DFT results

Q: What does BLYP give for the (110) surface of Ni-Ag-Sn compound Ni2AgSn [Fm-3m, No. 225] (slab thickness = 6.5 Å)?
A: The density of states N(E) averaged over approximately EF ± 0.2 eV is 0.736 states/eV per atom.

Task: estimate the PBE result for the Ag-Al compound Ag2Al3 [C2/m, No. 12].
Answer: density of states N(E) averaged over approximately EF ± 0.2 eV 0.300 states/eV per atom

Task: estimate the PBEsol result for the Re-Ni-Ga-Al compound Re2Ni4GaAl [C2/m, No. 12].
Answer: density of states N(E) averaged over approximately EF ± 0.2 eV 1.148 states/eV per atom

Task: estimate the PBEsol result for the (111) surface of Mo-Ir compound MoIr3 [Pm-3m, No. 221] (slab thickness = 11.1 Å).
Answer: density of states N(E) averaged over approximately EF ± 0.2 eV 0.686 states/eV per atom

Q: What does PBEsol give for the Pt-Ni-Al compound PtNiAl2 [Pmn21, No. 31]?
A: The density of states N(E) averaged over approximately EF ± 0.2 eV is 0.351 states/eV per atom.

Q: What does PBEsol give for the (001) surface of WMo2 [Fmmm] (19.9 Å film)?
A: The density of states N(E) averaged over approximately EF ± 0.2 eV is 0.714 states/eV per atom.

Task: estimate the PW91 result for the (110) surface of WMoSi4 (tungsten molybdenum silicide) [Cmme, No. 67] (slab thickness = 7.9 Å).
Answer: density of states N(E) averaged over approximately EF ± 0.2 eV 0.455 states/eV per atom

Q: What does r²SCAN+D3(BJ) give for the (100) surface of Li2Mg [Cmcm] (9.8 Å film)?
A: The density of states N(E) averaged over approximately EF ± 0.2 eV is 0.506 states/eV per atom.